1. amorphous In-Zn mixed oxide with a molar In-to-Zn ratio of 1:3, Zn atom (bonded to 4 O; 3.72 Å from the defect) at an O vacancy holding one H (charge -1; as H on metal; the missing O was bonded to 4 Zn; nearest metals Zn at 1.3 Å, Zn at 1.7 Å, Zn at 1.7 Å, Zn at 2.8 Å and In at 3.3 Å): DFT (r2SCAN) (remark: such values missed their lab check; a learned potential made the glass; it may ionize in a larger cell; metals trap two of the electrons, and in HSE06 such forms are almost never as stable as charge +1; includes a lasting rearrangement of the glass) ⁶⁷Zn quadrupole coupling C_Q (eQV_zz/h) -17.5 MHz, ηQ 0.66
2. InGaZnO4 in the amorphous state, Zn atom (bonded to 4 O at 1.89 to 2.05 Å), defect-free quenched configuration #3: HSE06 on r2SCAN geometries (remark: such values missed their lab check; a learned potential made the glass) ⁶⁷Zn quadrupole coupling C_Q (eQV_zz/h) 18.4 MHz
3. the gas-phase reaction Mo(EtCp)2H2 + H2 → Mo(EtCp)H3 + EtCpH: CCSD(T)//PBE0-D3(BJ) (remark: not checked against measurements; a ground state's spin is unsure) ΔH(298 K) of reaction 353.2 kJ/mol
4. SiI3N(C(CH3)(NCH3))(CH3)* → SiI2N(C(CH3)(NCH3))(CH3)* + I* on the Ni-terminated δ-Ni2Si(100) surface (b < a < c): RPBE//rev-vdW-DF2 (remark: not checked against measurements; a lower, chelated state may have been missed) reaction energy E_rxn, non-interacting separate adsorbates -1.79 eV
5. clean (110)-oriented RuAl surface, surface Ru atom (bonded to 6 Al and 4 Ru, and to Si of the adsorbate; level with the adsorbate-free surface's top heavy atom) beside reacted SiF4 (split into F3Si (on Ru) and F (on Al and Ru)), adsorbate coverage of 1.00 per nm²: RPBE ΔSCF on r2SCAN+rVV10 geometries (remark: its lab check passed, but had no case like this; other products may be lower) Ru 3d5/2 BE shift from the substrate signal 0.21 eV
6. HF-mediated Si–N bond cleavage in the Si(NHSiH3)2F-NHSiH3 cluster model of SiN_x in water, 1 M etchant, 3 more waters treated explicitly, associative channel: DLPNO-CCSD(T)/CBS//B3LYP-D4 plus ωB97M-V/SMD solvation (remark: this method missed its lab check; the change with temperature is unreliable; ωB97M-V's Si-N barriers are far below those from measured etch rates) log10 k (Eyring, per bond, k in s⁻¹, 80 °C, 1 M etchant) 2.9
7. second transition state in the aqueous oxidation of the Ge-Si bond of GeH(GeH3)2-SiH3 (a cluster model of SiGe) by HO2⁻, 3 further explicit waters, etchant at 1 mol/L, multistep oxidation; at this point: Ge-Si breaks: B3LYP-D4/C-PCM (remark: the vibrations don't confirm a saddle) distance between the central Ge and the leaving Si 3.122 Å, magnitude of the imaginary wavenumber 28 cm⁻¹
8. Cu2O(100) with 5.6 bridging OH per nm² (a model of copper's native oxide), reaction Ru(tmm)(CO)3 → Ru(tmm)(CO)2* + CO (Ru(tmm)(CO)3 = tricarbonyl(trimethylenemethane)ruthenium) at a full inhibitor layer of 3-hexyne (bound by hexyne + H* → C6H11*; 2.8 per nm²), less one molecule per cell,, 1.43 nm² cell, gas at 10 Pa: transition-state theory on HSE06-D3(BJ)//r2SCAN+rVV10 (remark: not checked against measurements; with estimated vibrations) log10 of the net rate per site in s⁻¹ at 150 °C, ignoring competing reactions -19.0, log10 of the net rate per site in s⁻¹ at 250 °C, ignoring competing reactions -15.7, log10 of the net rate per site in s⁻¹ at 350 °C, ignoring competing reactions -13.5
9. AlIr in Pm-3m, V_Al–F complex: DFT (r2SCAN) (remark: not checked against measurements; the real crystal is probably full of vacancies, unlike this ideal one) common logarithm of the vacancy content per matrix atom that puts half of the F in F–vacancy complexes at 100 °C -25.9, common logarithm of the vacancy content per matrix atom that puts half of the F in F–vacancy complexes at 400 °C -14.3, common logarithm of the vacancy content per matrix atom that puts half of the F in F–vacancy complexes at 800 °C -9.0
10. monoclinic CuF2: optB88-vdW//rev-vdW-DF2 (remark: not checked against measurements; open d shells are described poorly without a U) enthalpy of formation -1.7 eV/atom; vs observed: formation enthalpy = -1.86 eV/atom (298 K)
11. RuCl2(CO)* → RuCl(CO)* + Cl* on Ru(0001): rev-vdW-DF2 (remark: this method puts whole depositions too far uphill) reaction energy E_rxn, non-interacting separate adsorbates -0.78 eV
12. otherwise hydrogen-covered 4H-SiC(000-1), reaction NH2* → NH* + H* (decomposition of an adsorbed fragment; the group's H moves to a surface C atom that is two bonds from its site) at two neighbouring top atoms (C-NH2 and bare C), surface cell area 0.98 nm²: r2SCAN+rVV10 TS distance between the H and C atoms that become bonded 1.48 Å, TS bond length of the N–H bond that is cleaved 1.34 Å, νi(TS), lower bound 1846 cm⁻¹
13. MgF2(110) facet, ligand transfer F* + HCl → Cl* + HF, which hands Cl to a top Mg atom (originally bonded to 5 F), surface unit cell of 1.58 nm²: RPBE//r2SCAN+rVV10 (remark: not checked against measurements) ΔE_ads before reaction (negative if bound) -0.32 eV
14. wurtzite AlN in P63mc, Fe on Al's site, charge +1, 4 unpaired electrons, no free-carrier scattering, 1e20 defects/cm³, averaged over directions: HSE06 (partly with r2SCAN force constants) + T-matrix and Boltzmann transport (remark: the same calculation in r2SCAN missed its lab check on dopants that give free carriers; the defect's scattering is probably a little low; leaves out scattering by the defect's spin or reorientation) phonon thermal conductivity at 200 K 244 W/(m·K), phonon thermal conductivity at 400 K 123 W/(m·K), phonon thermal conductivity at 600 K 86.3 W/(m·K)
15. Pca21-phase ZrO2 doped with 3.12% Al and 3.12% Y (cation-site basis) and containing 1.56% compensating O vacancies (O-site basis), zero stress, single Zr30AlYO63 SQS, homogeneous polarization switching via Pbcm, O ions crossing the cation planes: DFT (LDA) (remark: not checked against measurements) ferroelectric switching barrier 115.8 meV per formula unit, energy of the switched state relative to the initial state, with the dopant sites unchanged -0.1 meV per formula unit, spontaneous polarization Ps (half the switched charge along c) 69.4 μC cm⁻²
16. adsorbate-free Cu (111) facet, O atom (bonded to H and O) of intact adsorbed H2O2, adsorbate coverage of 1.14 per nm²: r2SCAN ΔSCF on r2SCAN+rVV10 geometries (remark: not checked against measurements; at best metastable, as a reacted form is lower) O 1s core-electron binding energy shift (ΔCEBE) relative to O bonded to H and O in the free H2O2 molecule, corrected by adding the adsorbate-free surface's work function -3.96 eV, initial-state part of the O 1s shift (relative to O bonded to H and O in gaseous H2O2, after adding the adsorbate-free surface's work function) 0.68 eV, final-state (screening) part of the O 1s shift (relative to O bonded to H and O in gaseous H2O2, after adding the adsorbate-free surface's work function) -4.64 eV